crystal & space group & theory & cell volume per atom [A^3/atom] \\
\hline
CuTiO₂ & P1̄ & r2SCAN+U & 11.9 \\
ScTiSbO₆ & P4₂nm & r2SCAN+rVV10 & 11.3 \\